formula; space group; system; method; remark; result
homogeneous gas-phase silylation step MoF₅ + Si₂H₆ → Mo(SiH₃)F₄ + SiH₃F; -; -; transition-state theory with Eckart tunneling on ωB97M-V//ωB97X-D3(BJ); "not checked against measurements; part of the path wasn't followed, so the barrier may be higher"; "common logarithm of the limiting high-pressure reaction probability per collision at 100 °C -10.4; common logarithm of the limiting high-pressure reaction probability per collision at 200 °C -9.5; common logarithm of the limiting high-pressure reaction probability per collision at 300 °C -8.8; common logarithm of the limiting high-pressure reaction probability per collision at 400 °C -8.3"
gas-phase dissociative electron attachment e⁻ + SiCl2(SMe) → SiCl2 + SMe⁻; -; -; B2GP-PLYP-D3(BJ)//ωB97X-D3(BJ); not checked against measurements; 0 K thermochemical threshold energy 0.23 eV
antiparallel bilayer HfSe₂ sliding from AbC AcB to AbC BaC stacking; -; at +4% biaxial strain, sites lettered from the bottom, anions in capitals; rev-vdW-DF2; "not checked against measurements; sensitive to the choice of valence shells"; "energy per unit area required to separate the layers 16.89 meV/Å²; E_barrier for interlayer sliding 14.09 meV per unit cell; areal sliding energy barrier 1.079 meV/Å²; critical shear stress for interlayer sliding 242 MPa"
B2 RuGa; Pm3̄m; r2SCAN structure; HSE06 + Boltzmann transport with a constant mean free path; the same calculation in r2SCAN missed its lab check; "apparent carrier concentration from the magnitude of the mean Hall coefficient at 295 K 3.59 ×10²² cm⁻³; Hall mobility per nm of mean free path at 295 K 2.80 cm²/Vs"
aluminum-terminated CsCl-type NiAl(100) surface after adsorption of one nickel atom per cell; -; 131 Å² surface cell; r²SCAN; not checked against measurements; "k∥-conserving fraction of electron reflection 0.74; proportion of electrons scattered into another band on reflection 0.03"
clean Ge(001)-2×1 terminated by a monolayer of Si; -; "reaction Ge2H6(g) → GeH3* + GeH3* (dissociative adsorption; the two halves go to facing atoms of two dimer rows) at whichever two nearby dimer atoms give the lowest path (bare Si and bare Si), 2.56 nm² cell"; r2SCAN+rVV10; "not checked against measurements; a state with two lone dangling bonds may have a lower, spin-polarized form"; ΔE_rxn from the separated reactants to the product -2.37 eV
an O vacancy near the interface of SiO2 on Si(001) (model 3); -; 2.7 Å into the amorphous SiO2 from interface 1, at a site bonded to 2 Si; HSE06; "one site in one model; one charge is only metastable; this method missed its lab check"; "thermodynamic charge-state transition energy (+1/0) from the top of the silicon valence band -3.21 eV; trap depth below the Si conduction band, +1/0 transition 4.34 eV; Et − Ev (+1/0), a-SiO₂ 0.38 eV; trap level (+1/0) below EC of a-SiO₂ 7.09 eV"
amorphous Si₃N₄ surface with 4.3 F atoms and 4.3 NH groups per nm²; -; reaction N-H* + HfCp(NMe2)3 → N-Hf(C5H5)(NMe2)2* + HNMe2 (HfCp(NMe2)3 = (cyclopentadienyl)tris(dimethylamido)hafnium), 1.16 nm² cell, gas at 10 Pa; transition-state theory on ωB97M-V//r2SCAN+rVV10; "r2SCAN+rVV10 missed its lab check on sticking probabilities; crowded by its periodic images; its edge-sharing tetrahedra may be unusually reactive; one patch of a glass that a learned potential made; other bonds change too; the adsorbed molecule has a nearly broken bond; the slab has a lower form"; "log10 of the net turnover frequency in s⁻¹ at 150 °C, neglecting competing reactions 0.0; log10 of the net turnover frequency in s⁻¹ at 250 °C, neglecting competing reactions -1.1; log10 of the net turnover frequency in s⁻¹ at 350 °C, neglecting competing reactions -1.9; log10 of the net turnover frequency in s⁻¹ at 450 °C, neglecting competing reactions -2.4"
Si₄₆N₃₂C₂₆H₂₈ model of a-SiCN:H at 21 at% H; -; one CO molecule, at one cell's bottleneck, centred 1.66 Å from the nearest atom of the undisturbed glass, closest contact C to H 1.96 Å; r2SCAN on r2SCAN+rVV10 geometries; "not checked against measurements; the glass is a bond-switching model; for the intact gas, which may also react with the glass; the gas reacts beyond the saddle"; "permeation barrier (highest point on the lowest-barrier path through the glass, relative to the free gas) 1.68 eV; migration barrier from the lowest-energy site to the highest saddle point on the most favorable path through the glass 1.73 eV"
amorphous Ga-Zn-O with Ga:Zn = 2:1; -; O atom (bonded to 2 Ga and 1 Zn at 1.84 to 1.95 Å), defect-free, quenched sample 2; r²SCAN; "such values missed their lab check; a learned potential made the glass"; "C_Q(¹⁷O) 4.46 MHz; ηQ 0.66"
gaseous RuBr4; -; -; PBE0-D3(BJ); -; "molecular dipole moment 0.00 D; highest occupied molecular orbital eigenvalue, ε_HOMO -7.44 eV; calculated ΔE_HOMO-LUMO 3.12 eV; zero-point vibrational correction 9.1 kJ/mol; standard molar entropy S°_m(298 K) 396 J/(mol K); harmonic vibrational frequency of the most intense IR band 323 cm^-1"
gaseous TaCl4(OSiH3); -; name: tetrachloro(siloxo)tantalum; ωB97X-D3(BJ); -; "shortest central atom–ligand distance d(Ta–Cl) 2.288 Å; maximum centre-to-ligand Ta–Cl distance 2.335 Å; Ta–O distance 1.834 Å; smallest Cl–Ta–Cl valence angle 89 degrees; ∠(Cl–Ta–Cl)_max 177 degrees; smallest Cl–Ta–O bond angle 91 degrees"
the second intermediate in the aqueous cleavage of the Ge-O bond of GeCl(OH)2-OGeH3 (a cluster model of GeO2) by HCl; -; "3 further explicit waters, etchant at 1 mol/L, its parts already together, associative path; at this point: adduct"; ωB97M-V/SMD//B3LYP-D4; -; "Ge-O Wiberg bond order (bond to the leaving group) 0.45; net atomic charge of the germanium centre from intrinsic atomic orbitals 1.45 e; IAO atomic charge on the departing O atom -0.78 e"
clean Ru(0001); -; As atom (bonded to 3 Ru of the surface) of reacted AsH3 (split into As (on Ru) and 3 × H (on Ru)), coverage 0.99 per nm²; RPBE ΔSCF on r2SCAN+rVV10 geometries; "its lab check passed, but had no case like this; its calibration, in a metal, may not carry over; other products may be lower"; As 3d5/2 core-electron binding energy (CEBE) from EF on a scale anchored to one measured line 40.32 eV
clean and atomically smooth fcc Cu(210) surface; -; primitive surface cell; LAK + Boltzmann transport; the same calculation in r2SCAN missed its lab check; "non-specularity 1 − p of electron scattering (0 if specular) 0.514; thickness-normalized surface resistivity contribution, Δρ·t per surface, thick film, current-direction average 6.54 μΩ cm nm; one surface's contribution to (ρ − ρ0)d in a thick film with current along [001] 7.64 μΩ cm nm; one surface's contribution to (ρ − ρ0)d in a thick film with current along [12̄0] 5.44 μΩ cm nm; 1 - p, unrelaxed (0 for a specular surface) 0.528; slope of film resistivity versus inverse thickness per surface, thick-film limit, if surface scattering were fully diffuse 12.72 μΩ cm nm"
reaction W(Cp)* + H* → W* + CpH* on W(110); -; -; rev-vdW-DF2; "the saddle is only one stage's, and another may be higher; DFT didn't follow the whole path"; "W–C distance in the transition state, breaking bond 3.21 Å; C-H bond length in the transition state (forming bond) 1.15 Å; modulus of the imaginary harmonic frequency of the transition structure on a rigid slab 124 cm^-1; net Bader charge of the adsorbate at the transition state -1.12 e; zero-point energy contribution to the forward activation barrier -0.03 eV"